Calculated properties

* formation of C* and O* from surface-bound CO on the (110) facet of Mo with preadsorbed Br at an areal density of 6.2 nm⁻², in-plane cell area 1.12 nm²: harmonic transition-state theory on RPBE//rev-vdW-DF2 (remark: the barrier may be too high, as the path starts above the reactants' lowest state; any barrier to entering the layer is left out) log10 γ (reaction probability per gas-phase collision with the surface, no blocking by the layer, 300 °C) -4.5
* a Ge dangling bond (backed by two Si and one Ge) near the interface of SiO2 on relaxed Si0.5Ge0.5(001), 0.5 Å into the Si0.5Ge0.5 from interface 2, total charge 0, reaction: Ge-H + H2O → Ge-OH + H2: HISS (remark: one path at one site in one model; not checked against measurements) barrier for the forward reaction 2.44 eV
* β-Si3N4(0001) slab with 6.0 NH2 and 6.0 NH surface sites per nm², reaction N-H* + AlH3(NEtMe2) → N-AlH2(NEtMe2)* + H2 (first ligand exchange), in-plane supercell area of 1.50 nm²: r2SCAN+rVV10 length of the newly formed Al–N bond in the product 1.82 Å
* vapor-phase ligand metathesis of InF3 with SiCl(CH3)3 giving InClF2 and SiF(CH3)3: transition-state theory with Eckart tunneling on PBE0-D3(BJ)//ωB97X-D3(BJ) (remark: not checked against measurements; overstated, as the saddle lies below the reactants) log₁₀[k∞(100 °C)/(cm³ molec⁻¹ s⁻¹)] -10.0, log₁₀[k∞(200 °C)/(cm³ molec⁻¹ s⁻¹)] -10.8, log₁₀[k∞(300 °C)/(cm³ molec⁻¹ s⁻¹)] -11.5, log₁₀[k∞(400 °C)/(cm³ molec⁻¹ s⁻¹)] -11.9
* splitting of CHCCH* into co-products CHC* and CH* on the (100) face of iridium: rev-vdW-DF2 (remark: this method missed its lab check) barrier height from the adsorbed reactant to the transition state 0.97 eV
* gas-phase dissociative ionization e⁻ + Hf(NMe2)3(NSi2H6) → Hf(NMe2)2(NSi2H6) + NMe2⁺ (rearranged) + 2 e⁻: ωB97M-V//ωB97X-D3(BJ) (remark: not checked against measurements) thermodynamic threshold energy at 0 K 9.94 eV
* (001)-oriented monoclinic HfO2 after surface hydroxylation (7.6 × 10¹⁴ OH/cm² in bridging sites), surface O atom (bonded to 2 Hf, and to Si of the adsorbate; 0.1 Å below the adsorbate-free surface's top heavy atom) beside intact adsorbed SiCl4, coverage = 0.95/nm2: r2SCAN on r2SCAN+rVV10 geometries initial-state Bader charge of O (no core hole) -1.49 e, final-state Bader charge of O, including the core-hole charge -0.89 e
* gaseous MoO2(OMe), name: methoxodioxomolybdenum: binary-encounter-Bethe (BEB) theory on G0W0 levels//ωB97X-D3(BJ) (remark: not checked against measurements) maximum total ionisation cross section by electron impact 12.4 Å², electron energy at the peak of the ionisation cross section 88 eV
* amorphous phase of Ta2O5, one Kr atom, at one cell's bottleneck, in a ring of 6 Ta and 6 O atoms, centred 1.27 Å from the nearest atom of the undisturbed glass, closest contact Kr to O 2.65 Å: transition-state theory on r2SCAN+rVV10 (remark: not checked against measurements; a learned potential made the glass; bonds of the glass change; uncertain by an order of magnitude or more; a real film may be far more permeable) cell-specific log10 permeability (mol/(m s Pa), dilute gas, T = 25 °C) -79.9, cell-specific log10 permeability (mol/(m s Pa), dilute gas, T = 200 °C) -55.8, cell-specific log10 permeability (mol/(m s Pa), dilute gas, T = 400 °C) -43.5
* a single Mn adatom on Ag(111) under 1.5% of biaxial compression: transition-state theory on PBEsol with r2SCAN+rVV10's prefactor (remark: not checked against measurements; only a scale, as the barrier is under 3 kT) surface-diffusion hop rate per path, lowest-barrier direction, 25 °C 2.2e+11 s⁻¹, surface-diffusion hop rate per path, lowest-barrier direction, 100 °C 3.3e+11 s⁻¹, surface-diffusion hop rate per path, lowest-barrier direction, 250 °C 5.1e+11 s⁻¹, surface-diffusion hop rate per path, lowest-barrier direction, 400 °C 6.6e+11 s⁻¹
* bare InAs(110) slab, etch step *AsH + HF(g) → F (on 1 In) + *AsH-H (HF splitting its H-F bond; once the site has reacted with 1 HF), simulation cell of 1.57 nm²: r2SCAN+rVV10 (remark: not checked against measurements; a higher saddle may lie on the way; the saddle covers only a later part of the step) E_act (adsorbed reactants → TS) 1.17 eV, transition state energy ETS referenced to the free reactants -0.03 eV
* single iridium adatom at an A-type step, with its square microfacet, on Os(0001): transition-state theory on PBEsol with r2SCAN+rVV10's prefactor (remark: the same calculation in r2SCAN+rVV10 missed its lab check on barriers; the prefactor is assumed, and may be tenfold off) kex,down per path (T = 25 °C) 4.4e-06 s⁻¹, kex,down per path (T = 100 °C) 0.017 s⁻¹, kex,down per path (T = 250 °C) 210 s⁻¹, kex,down per path (T = 400 °C) 38000 s⁻¹
* a-Al2O3 terminated by OH at an areal density of 7.2 nm⁻², band of the O-H stretch of hydrogen-bonded OH bonded to two Al (the higher in wavenumber of 2 such; one mode per cell) at the reacting site after the step O-H* + HfCl4 → O-HfCl3* + HCl, in-plane cell area of 1.1 nm²: r2SCAN+rVV10 (remark: such values missed their lab check in r2SCAN+rVV10; one small patch, and a learned potential made the glass; other bonds also changed, which the equation doesn't show; the product may have lower forms) harmonic vibrational frequency 3485 cm^-1, harmonic frequency of the deuterated isotopologue (D replacing H) 2536 cm^-1
* Ge(100)-(2×1):Cl with one Cl per dimer Ge atom, one impact of a neutral 50 eV Ar atom, perpendicular incidence, impact site 0.1 Å from the centre of the largest hollow among the top atoms, path missing Ge (2.6 Å below the top) by 0.09 Å and Ge (4.0 Å below the top) by 1.91 Å, slab temperature 0 K, depth origin at the host's highest atom, increasing downward: r2SCAN molecular dynamics (remark: one trajectory, not a mean) potential energy change at 216.4 fs 13.05 eV, potential energy change at 342.4 fs 12.33 eV
* monoclinic zirconium(IV) oxide (space group P2_1/c), carbon interstitial, total magnetization (μB): 1 for q = +3, 0 for q = +2, metastable minimum for q = +3: DD-r2SCAN (remark: one charge is never the lowest (negative U)) (3+/2+) charge transition level above the VBM 1.39 eV, (3+/2+) charge transition level below the CBM 4.62 eV
* c-elemental silicon, substitutional tellurium impurity next to a substitutional gold impurity, charge 0, spin 1/2, about Cs symmetry, nucleus: Si with 3 Si at 2.32 to 2.36 Å and 1 Au at 2.37 Å, 2.37 Å from the atom with the most spin, mean of 2 alike: PBEsol on HSE06 geometries site spin magnetisation (Voronoi-cell integration) 0.147 electrons
* nitrogen dangling bond with three Ga neighbours plus an added F atom, near the interface of SiO2 grown on the polar faces of GaN, N-face GaN(000-1)/SiO2, interface no. 2, 1.1 Å on the GaN side: TASK (remark: one site in one model; shallow levels aren't counted; a lower structure may be missing; the passivant doesn't stay bonded at the defect; the defect moves or rebonds away from this site) stable defect charge at EF − EV = 0, with EV that of GaN 0.00 e, lowest-energy charge state with the Fermi level at the GaN CBM -2 e
* reaction Ni(dmap)* → Ni* + dmap* on Al-terminated Ni2Al3(10-11), dmap: 1-dimethylamino-2-propoxide: rev-vdW-DF2 (remark: an earlier saddle may be higher) Ni-O bond length in the transition state (breaking bond) 2.66 Å, magnitude of the imaginary vibrational wavenumber at the saddle point, slab kept rigid 99 cm^-1, net Bader charge of the adsorbate at the transition state -2.68 e, ZPE correction to the forward barrier -0.01 eV
* Al-terminated Al3Ti(110) with subsurface interstitial P, P: 1.4 at./nm², strongest-binding site 2.15–5 Å deep: r2SCAN+rVV10 on rescaled rev-vdW-DF2 geometries (remark: the same calculation in rev-vdW-DF2 missed its lab check on pure metals; metastable, as a structure with a displaced host atom lies over 1 eV lower) ΔE_abs for PH3(g) → P(abs) + 3/2 H2(g) (negative if exothermic) 1.12 eV, energy with respect to surface-adsorbed P 2.04 eV
* substitutional F at the Se site in a freestanding 2H-WSe2 monolayer under a tensile biaxial strain of 2%: HSE (remark: such values missed their lab check) (+/0) charge transition level above the VBM 0.77 eV, (+/0) charge transition level below the CBM 1.02 eV, ε(+1/0) vs. vacuum -4.79 eV
* 3R-moly disulfide, chromium on the molybdenum site: DD-RSH-CAM (remark: this method missed its lab check on levels) full width at half maximum of the emission band at 300 K for hole capture at charge -1 0.20 eV
* amorphous In-Zn-O with In:Zn = 2:1, O atom (bonded to 3 In and 1 Zn; 3.30 Å from the defect) at an O vacancy holding one H (charge -1; as H on metal; the missing O was bonded to 3 In; nearest metals In at 1.8 Å, In at 2.1 Å, In at 2.7 Å, In at 3.5 Å and In at 3.6 Å): r²SCAN (remark: not checked against measurements; a learned potential made the glass; it may ionize in a larger cell; metals trap two of the electrons, and in HSE06 such forms are almost never as stable as charge +1; without the cell's charged background, about 0.2 eV higher per unit of positive charge; with the core hole its sign may differ) O 1s binding energy shift without final-state effects, relative to the O average in the defect-free film 0.50 eV, initial-state contribution to the O 1s binding energy shift, referenced to the same atom with no defect present 0.09 eV
* a-InGaZnO (In:Ga:Zn = 2:3:1), O atom (neighbours Ga at 1.83 Å (which has 4 O), Ga at 1.85 Å (4 O), In at 2.19 Å (6 O)), undefected host, quenched structure no. 1, broadening width 1 eV, energies corrected to reproduce the experimental peak in ZnO: r2SCAN with half a core hole (remark: not checked against measurements; a learned potential made the glass) cross-section at the top of the only O K-edge NEXAFS peak 1.26 Mb
* freestanding (0001)-oriented film of wurtzite AlN (P63mc, 6 cation layers thick), 2×2 lateral cell of 33 Å², positive face decorated with OH⁻ and negative face with H⁺, 3 per face per cell: r2SCAN+rVV10 (remark: not checked against measurements; the bare film is only metastable) reaction energy relative to the bare film per pair of charges added to the surfaces, with uptake of H2O (negative if favorable) -5.610 eV
* gas-phase dissociative ionization e⁻ + GaCl3(NHMe2) → GaCl3 + HNMe2⁺ + 2 e⁻: CCSD(T)//ωB97X-D3(BJ) (remark: not checked against measurements) thermodynamic threshold energy at 0 K 9.99 eV
* Cu atom replacing Si at the coincident-lattice interface between tetragonal MoSi2(110) and the (0001) face of Ti, 0.71 nm² of interface per solute atom, supercell with 4:9 surface cells, rotation angle 0.1°, in-plane strains in Ti of 2.8% and 2.5%: GGA-PBEsol (remark: not checked against measurements; an idealized interface, with no sites tried inside the Ti; a lower structure may exist; a lower, rearranged form isn't counted) minimum segregation energy over all sites, relative to a substitutional site in bulk MoSi2 (negative if bound) 0.06 eV
* amorphous SiO2 terminated with free OH groups at 1.4 per nm², etch step (*O)3Si(OH) + HF(g) + HF(g) → (*O)3SiF + HF(g) + H2O(g) (HF replacing OH, with a second HF as the proton's relay), reaction site: Si, initial bonds to O: 1.62, 1.64, 1.64 and 1.66 Å, bond broken: 1.62 Å, cell area: 1.45 nm²: r2SCAN+rVV10 (remark: this method missed its lab check on barriers; one patch of a glass that a learned potential made; one site of one small amorphous model; other bonds change too; the surface is metastable, as it has a lower form) E_act (adsorbed reactants → TS) 0.96 eV
* an O vacancy near the interface of amorphous ZrO2 on amorphous Al2O3, 5.2 Å into the amorphous Al2O3 from interface 1, total charge 0, reaction: the O vacancy + H2 → 2 H on its cations: r2SCAN + transition-state theory with a kT/h prefactor (remark: one path at one site in one model; not checked against measurements) log₁₀ of the forward reaction rate (s⁻¹) including zero-point energy at 125 °C 7.3, log₁₀ of the forward reaction rate (s⁻¹) including zero-point energy at 400 °C 9.8, zero-point-corrected log10 of the reverse reaction rate in s⁻¹ at 125 °C -12.4, zero-point-corrected log10 of the reverse reaction rate in s⁻¹ at 400 °C -1.8
* a-InGaZnO (In:Ga:Zn = 3:2:1), O atom (bonded to 2 In, 1 Ga and 1 Zn; 3.22 Å from the defect) at interstitial H (charge -1; as H on metal; nearest metals Zn at 1.8 Å, In at 1.8 Å, In at 2.7 Å, Zn at 3.3 Å and Zn at 3.3 Å): HSE06 on r2SCAN geometries (remark: such values missed their lab check; a learned potential made the glass; usually not the lowest form at this charge; the sign means little, as η is near 1) ¹⁷O quadrupolar coupling constant C_Q 2.38 MHz
* amorphous Ga-Zn oxide (Ga:Zn = 1:1), O atom (bonded to 2 Ga and 1 Zn; 3.13 Å from the defect) at an O vacancy (charge 0; the missing O was bonded to 2 Ga and 1 Zn; nearest metals Ga at 1.5 Å, Ga at 1.7 Å, Ga at 3.5 Å, Ga at 3.6 Å and Zn at 3.6 Å): r²SCAN (remark: such values missed their lab check; a learned potential made the glass; includes a lasting rearrangement of the glass) ¹⁷O quadrupolar coupling constant C_Q 5.24 MHz, EFG asymmetry parameter η 0.46
* amorphous InGaZnO4 of low density (5.53 g/cm³), Zn atom (neighbours O at 1.87, 1.92 and 1.98 Å; nearest metal In at 2.68 Å; 2.61 Å from the defect) at an O vacancy holding one H (charge 0; as H on metal; the missing O was bonded to 2 In, 1 Ga and 1 Zn; nearest metals Ga at 1.8 Å, In at 2.0 Å, In at 2.5 Å, Zn at 2.6 Å and In at 3.2 Å): LAK on r2SCAN geometries (remark: a learned potential made the glass; this form is never the stable one in HSE06) s-like net spin within the atom's PAW radius 0.019 electrons, α minus β p-electron population in the atom's PAW sphere 0.044 electrons, d-projected spin population within the atomic PAW sphere 0.022 electrons
* bare θ-TaN(0001), ending in Ta, surface Ta atom (bonded to 3 N, and to O of the adsorbate; level with the adsorbate-free surface's top heavy atom) beside reacted EtOH (split into C2H5O (on Ta) and H (on Ta)), coverage 1.12 per nm²: r2SCAN+rVV10 (remark: the surface is metastable, as it has a lower form; other products may be lower) length of the shortest tantalum–nitrogen bond 2.22 Å, length of the longest tantalum–nitrogen bond 2.26 Å, surface–adsorbate Ta–O bond length 2.07 Å